Sc₂InAl₂N₅ (I4mm), Zr_Sc (site 2 of 2), substitution level 1/10; RS-DDH; calculated largest eigenvalue gap in the neighborhood of the Fermi level: 0.703 eV; calculated energy gap between occupied and unoccupied states: 0.000 eV
CaNi2Ga (P63/mmc), (10-10) surface, 10.6 Å film; DFT-r2SCAN; WF: 3.43 eV
KMnVF₆ (P312); SevenNet-0 (machine-learned potential); elastic stiffness c44: 10.73 GPa; isotropic Poisson ratio (VRH): 0.327; longitudinal acoustic velocity (polycrystalline average): 3.994 km s⁻¹; transverse wave speed c_T in a polycrystalline solid: 2.027 km s⁻¹; Debye temperature (elastic): 262.8 K
PtAg₃ (Pm3̄m), Zn_Ag, substitution level 1/24; DFT-PBEsol; DOS within ~0.4 eV of E_F: 0.308 states/eV per atom
CaBi2ZrO6 (R3), neutral Ca interstitial, 30-atom cell, from the pure elements; AM05 (remark: doubtful: it includes the strain energy of another functional's geometry); ΔE_f: -0.36 eV
La₂Pd₆B (P3̄m1); SevenNet-0 (machine-learned potential); G_H: 22.09 GPa; Hill Young's modulus E_H: 61.81 GPa; elastic stiffness c11: 128.8 GPa; elastic stiffness c12: 82.06 GPa; elastic stiffness c13: 85.78 GPa; elastic stiffness c33: 158.4 GPa
SmVO3 (Pnma); PBEsol+DMFT; largest paramagnetic-state d-shell local moment at long times: 1.690 Bohr magnetons; largest instantaneous d-shell magnetic moment: 2.070 Bohr magnetons; quasiparticle mass enhancement: 5.248
Nb₂WTiSi₄ (Pmm2); optPBE-vdW; DOS within ~0.4 eV of E_F: 0.541 states/eV per atom
double perovskite strontium aluminum niobate, Ru_Nb, substitution level 1/4; MS-PBEl (remark: doubtful: it includes the strain energy of another functional's geometry); ΔE_sub: 6.83 eV
Cd2SSe (I-42d), (110) surface, 4.2 Å film; HISS; electron affinity (EA): 3.47 eV
Ru₂NiGeSi₂ (P4/mmm); vdW-DF2 (remark: doubtful: it includes the strain energy of another functional's geometry); ΔH_f: 0.07 eV/atom
CsKCl2F2 (I4mm), Rb substituting for Cs, 1 in 5; MACE-MPA-0+D3(BJ) (machine-learned potential); ΔE_sub: -0.01 eV
PbCd₃S₄ (Cm); DFT-r2SCAN; calculated band-gap energy: 1.72 eV
Mg₂Zr₂Ti (I4/mmm), (110)-oriented surface, 8.5 Å thick film; SCAN+rVV10 (remark: doubtful: it includes the strain energy of another functional's geometry); E_surf: 1.58 J m⁻²
Bi₂Si₂O₇ (C2/m), (110)-oriented surface, 11.1 Å thick film; DFT-HSE06; ionisation energy: 7.04 eV
cesium tribromide (Pnma), (010)-oriented surface, 13.1 Å thick film; WC (remark: doubtful: it includes the strain energy of another functional's geometry); E_surf: 0.06 J m⁻²